SnCdSSe (P2/m) by r²SCAN => shortest Cd nearest-neighbour distance 2.790 Å, maximum first-shell bond length around cadmium 2.849 Å